Calculated properties

With HSE06, we obtain for a Fe-on-Al substitution (Fe_Al) in wurtzite AlN (P6_3mc) (charge +1, spin 2, about C3v symmetry, nucleus: Al with 4 N at 1.89 to 1.90 Å, 4.36 Å from the atom with the most spin, mean of 3 alike) (remark: the isotropic part lacks core polarization) an isotropic ²⁷Al HFCC of 0.14 MHz and a ²⁷Al dipolar hyperfine coupling b (A∥ = a_iso + 2b) of 0.26 MHz.